{"formula": "5-layer stack of WS2 in AbA BaB CbC BaB AbA stacking", "case": "sites lettered from the bottom, anions in capitals", "xc": "rev-vdW-DF2", "remark": "not checked against measurements", "lattice constant a (taken from the isolated layer and kept fixed) [Å]": 3.170, "interlayer binding energy per interface [meV Å⁻²]": 22.71, "electrostatic potential difference (vacuum above minus vacuum below) [mV]": 0.0, "out-of-plane 2D polarization (positive upward) [pC/m]": 0.000}
{"formula": "5-layer stack of WSe2 in AbA CaC BcB CaC AbA stacking", "case": "sites lettered from the bottom, anions in capitals", "xc": "optB86b-vdW", "remark": "not checked against measurements", "lattice constant a (taken from the isolated layer and kept fixed) [Å]": 3.297, "interlayer binding energy per interface [meV Å⁻²]": 24.83, "electrostatic potential difference (vacuum above minus vacuum below) [mV]": 0.0, "out-of-plane 2D polarization (positive upward) [pC/m]": 0.000}
{"formula": "4-layer stack of InSe in AbbA CaaC BccB CbbC stacking", "case": "sites lettered from the bottom, anions in capitals", "xc": "rev-vdW-DF2", "remark": "not checked against measurements", "lattice constant a (taken from the isolated layer and kept fixed) [Å]": 4.035, "interlayer binding energy per interface [meV Å⁻²]": 15.74, "electrostatic potential difference (vacuum above minus vacuum below) [mV]": 10.1, "out-of-plane 2D polarization (positive upward) [pC/m]": 0.089}
{"formula": "a 5-layer stack of MoS2 in AbA CaC AcA CbC BcB stacking", "case": "sites lettered from the bottom, anions in capitals", "xc": "optB86b-vdW", "remark": "not checked against measurements", "lattice constant a (taken from the isolated layer and kept fixed) [Å]": 3.161, "interlayer binding energy per interface [meV Å⁻²]": 25.28, "electrostatic potential difference (vacuum above minus vacuum below) [mV]": -0.1, "out-of-plane 2D polarization (positive upward) [pC/m]": -0.001}
{"formula": "5-layer stack of BN in Ab Ca Bc Ca Ac stacking", "case": "sites lettered from the bottom, anions in capitals", "xc": "LDA", "remark": "not checked against measurements", "lattice constant a (taken from the isolated layer and kept fixed) [Å]": 2.489, "electrostatic potential difference (vacuum above minus vacuum below) [mV]": -149.3, "out-of-plane 2D polarization (positive upward) [pC/m]": -1.322}
{"formula": "stack of 3 H-MoTe₂ monolayers arranged as AbA BaB AbA", "case": "sites lettered from the bottom, anions in capitals", "xc": "r²SCAN+rVV10", "lattice constant a (taken from the isolated layer and kept fixed) [Å]": 3.536}
{"formula": "anti-aligned HfSe₂-on-ZrSe₂ bilayer under in-plane interlayer translation from the AbC AcB to the AbC BaC registry", "case": "sites lettered from the bottom, anions in capitals, strained to a common lattice", "xc": "r²SCAN+rVV10", "remark": "not checked against measurements", "lattice const. [Å]": 3.769, "equibiaxial strain in the ZrSe₂ layer [%]": -0.59, "equibiaxial strain in the HfSe₂ layer [%]": 0.55, "change in the electrostatic potential step (top vacuum minus bottom vacuum) [mV]": -125.6, "2D switchable OOP polarization (half the absolute change in dipole moment per area) [pC/m]": 0.556, "interlayer binding energy (in AbC AcB stacking) [meV/Å²]": 16.61}
{"formula": "few-layer MoSe₂ (N = 3) in the AbA CaC AbA configuration", "case": "sites lettered from the bottom, anions in capitals", "xc": "rev-vdW-DF2", "remark": "not checked against measurements", "lattice constant a (taken from the isolated layer and kept fixed) [Å]": 3.294, "interlayer binding energy per interface [meV Å⁻²]": 22.57, "electrostatic potential difference (vacuum above minus vacuum below) [mV]": 0.0, "out-of-plane 2D polarization (positive upward) [pC/m]": 0.000}
{"formula": "trilayer with WSe₂ outer layers, a MoSe₂ middle layer and an AbA CaC AbA arrangement", "case": "sites lettered from the bottom, anions in capitals, strained to a common lattice", "xc": "optB86b-vdW", "remark": "not checked against measurements", "lattice const. [Å]": 3.295, "interlayer binding energy per interface [meV Å⁻²]": 24.82, "electrostatic potential difference (vacuum above minus vacuum below) [mV]": 0.0, "out-of-plane 2D polarization (positive upward) [pC/m]": 0.000}
{"formula": "anti-aligned PtS₂-on-HfS₂ bilayer under in-plane interlayer translation from the AbC AcB to the AbC BaC registry", "case": "sites lettered from the bottom, anions in capitals, strained to a common lattice", "xc": "r²SCAN+rVV10", "remark": "not checked against measurements", "lattice const. [Å]": 3.574, "equibiaxial strain in the HfS₂ layer [%]": -1.47, "equibiaxial strain in the PtS₂ layer [%]": 1.31, "change in the electrostatic potential step (top vacuum minus bottom vacuum) [mV]": -118.2, "2D switchable OOP polarization (half the absolute change in dipole moment per area) [pC/m]": 0.523, "interlayer binding energy (in AbC AcB stacking) [meV/Å²]": 18.08}
{"formula": "a bilayer of H-MoSTe (Te-Mo-S from the bottom) on WSe2 sliding from AbA BcB to AbA CaC stacking", "case": "sites lettered from the bottom, anions in capitals, strained to a common lattice", "xc": "optB86b-vdW", "remark": "not checked against measurements", "lattice const. [Å]": 3.317, "change in the electrostatic potential step (top vacuum minus bottom vacuum) [mV]": 71.7, "2D switchable OOP polarization (half the absolute change in dipole moment per area) [pC/m]": 0.318}
{"formula": "an antiparallel bilayer of ZrSe2 sliding from AbC AcB to AbC BaC stacking", "case": "under a vertical pressure of 2 GPa, sites lettered from the bottom, anions in capitals", "xc": "rev-vdW-DF2", "remark": "not checked against measurements", "lattice constant a (taken from the isolated layer and kept fixed) [Å]": 3.768, "change in the electrostatic potential step (top vacuum minus bottom vacuum) [mV]": -207.5, "2D switchable OOP polarization (half the absolute change in dipole moment per area) [pC/m]": 0.919, "2D elastic tensor component C11 of one layer [N/m]": 67.3, "2D elastic tensor component C12 of one layer [N/m]": 12.7}
{"formula": "an α-In2Se3-type monolayer of In2Se3", "case": "at -4% biaxial strain, relaxed from a polar start, fourfold metal below and sixfold above", "xc": "PBEsol", "remark": "not checked against measurements; another form is lower than the polar one", "lattice const. [Å]": 3.863, "thickness measured from the bottom atomic plane to the top atomic plane [Å]": 6.95, "height of the middle anion above the metals' mean [Å]": 0.399, "out-of-plane 2D polarization (positive upward) [pC/m]": -11.20, "out-of-plane electrostatic potential difference Δφ, vacuum above minus below [V]": -1.265, "mean in-plane 2D stress (positive if tensile) [N/m]": -4.48}
{"formula": "parallel bilayer of MoSi2N4 sliding from AbBcBbA BcCaCcB to AbBcBbA CaAbAaC stacking", "case": "sites lettered from the bottom, anions in capitals", "xc": "optB86b-vdW", "remark": "not checked against measurements", "lattice constant a (taken from the isolated layer and kept fixed) [Å]": 2.903, "change in the electrostatic potential step (top vacuum minus bottom vacuum) [mV]": -274.3, "2D switchable OOP polarization (half the absolute change in dipole moment per area) [pC/m]": 1.214, "2D elastic tensor component C11 of one layer [N/m]": 539.1, "2D elastic tensor component C12 of one layer [N/m]": 155.6}
{"formula": "bilayer of α-In2Se3-type In2S3 (fourfold side down) sliding from AbBcA BaAcB to AbBcA CbBaC stacking", "case": "sites lettered from the bottom, anions in capitals", "xc": "LDA", "remark": "not checked against measurements; a layer's own planes slip at some shifts, so it may keep its form only by symmetry", "lattice constant a (taken from the isolated layer and kept fixed) [Å]": 3.824}
{"formula": "3-layer stack of GaS in AbbA CaaC AbbA stacking", "case": "sites lettered from the bottom, anions in capitals", "xc": "optB86b-vdW", "remark": "not checked against measurements", "lattice constant a (taken from the isolated layer and kept fixed) [Å]": 3.592, "interlayer binding energy per interface [meV Å⁻²]": 19.22, "electrostatic potential difference (vacuum above minus vacuum below) [mV]": 0.0, "out-of-plane 2D polarization (positive upward) [pC/m]": 0.000}
{"formula": "an α-In2Se3-type monolayer of Ga2S3", "case": "at -1% biaxial strain, relaxed from a polar start, fourfold metal below and sixfold above", "xc": "r²SCAN+rVV10", "remark": "not checked against measurements", "lattice const. [Å]": 3.557, "thickness measured from the bottom atomic plane to the top atomic plane [Å]": 5.94, "height of the middle anion above the metals' mean [Å]": 0.319, "out-of-plane 2D polarization (positive upward) [pC/m]": -14.40, "out-of-plane electrostatic potential difference Δφ, vacuum above minus below [V]": -1.626, "mean in-plane 2D stress (positive if tensile) [N/m]": -1.70}
{"formula": "a 3-layer stack of WSi2N4 in AbBcBbA BcCaCcB CbBaBbC stacking", "case": "sites lettered from the bottom, anions in capitals", "xc": "optB86b-vdW", "remark": "not checked against measurements", "lattice constant a (taken from the isolated layer and kept fixed) [Å]": 2.908, "interlayer binding energy per interface [meV Å⁻²]": 28.77, "electrostatic potential difference (vacuum above minus vacuum below) [mV]": 141.0, "out-of-plane 2D polarization (positive upward) [pC/m]": 1.248}
{"formula": "anti-aligned SnS₂-on-HfS₂ bilayer under in-plane interlayer translation from the AbC AcB to the AbC BaC registry", "case": "sites lettered from the bottom, anions in capitals, strained to a common lattice", "xc": "optB86b-vdW", "remark": "not checked against measurements", "lattice const. [Å]": 3.640, "change in the electrostatic potential step (top vacuum minus bottom vacuum) [mV]": -65.0, "2D switchable OOP polarization (half the absolute change in dipole moment per area) [pC/m]": 0.288}
{"formula": "2L-HfS₂ (antiparallel, AbC AcB → AbC BaC sliding)", "case": "under a vertical pressure of 8 GPa, sites lettered from the bottom, anions in capitals", "xc": "r²SCAN+rVV10", "remark": "not checked against measurements", "lattice constant a (taken from the isolated layer and kept fixed) [Å]": 3.627, "change in the electrostatic potential step (top vacuum minus bottom vacuum) [mV]": 3.7, "2D switchable OOP polarization (half the absolute change in dipole moment per area) [pC/m]": 0.016, "interlayer sliding barrier [meV per unit cell]": 54.38, "E_barrier/A for interlayer sliding [meV Å⁻²]": 4.773, "τ_max for interlayer sliding [MPa]": 1139}
{"formula": "bilayer of MoSSe (Se-Mo-S from the bottom) on MoSe2 sliding from AbA BcB to AbA CaC stacking", "case": "sites lettered from the bottom, anions in capitals, strained to a common lattice", "xc": "LDA", "remark": "not checked against measurements", "lattice const. [Å]": 3.211, "change in the electrostatic potential step (top vacuum minus bottom vacuum) [mV]": 120.5, "2D switchable OOP polarization (half the absolute change in dipole moment per area) [pC/m]": 0.533, "barrier height ΔE for sliding out of the AbA CaC registry [meV per unit cell]": 19.63, "area-normalized sliding barrier from the AbA CaC state [meV Å⁻²]": 2.197, "sliding barrier (out of AbA BcB stacking) [meV per unit cell]": 18.20}
{"formula": "a stack of WS2, MoS2 and WS2 (bottom to top) in AbA BcB CbC stacking", "case": "sites lettered from the bottom, anions in capitals, strained to a common lattice", "xc": "r²SCAN+rVV10", "remark": "not checked against measurements", "lattice const. [Å]": 3.173, "equibiaxial strain in the WS₂ layer [%]": -0.02, "equibiaxial strain in the MoS₂ layer [%]": 0.05, "interlayer binding energy per interface [meV Å⁻²]": 22.21, "electrostatic potential difference (vacuum above minus vacuum below) [mV]": -55.6, "out-of-plane 2D polarization (positive upward) [pC/m]": -0.492}
{"formula": "single-layer GaSe topped by a parallel PtSe₂ monolayer that slides to take the stacking sequence from AbbA BcA to AbbA CaB", "case": "sites lettered from the bottom, anions in capitals, strained to a common lattice", "xc": "optB86b-vdW", "remark": "not checked against measurements", "lattice const. [Å]": 3.741, "change in the electrostatic potential step (top vacuum minus bottom vacuum) [mV]": 122.6, "2D switchable OOP polarization (half the absolute change in dipole moment per area) [pC/m]": 0.543}
{"formula": "monolayer CuInP₂S₆ in the CuInP₂S₆-type structure", "case": "at -1% biaxial strain, relaxed from a polar start, dipole pointing up", "xc": "r2SCAN", "remark": "not checked against measurements", "lattice const. [Å]": 6.053, "thickness measured from the bottom atomic plane to the top atomic plane [Å]": 3.38, "out-of-plane 2D polarization (positive upward) [pC/m]": 4.420, "out-of-plane electrostatic potential difference Δφ, vacuum above minus below [V]": 0.499, "mean in-plane 2D stress (positive if tensile) [N/m]": -1.02}